Simulation summary

| Crystal | Symmetry | Theory | Electron-phonon coupling parameter | Electronic mean free path at T = 300 K [nm] |
|---|---|---|---|---|
| tantalum niobium hafnium nitride (TaNb$_{2}$HfN$_{4}$) | Pmm2 | r²SCAN | 0.300 | 6.022 |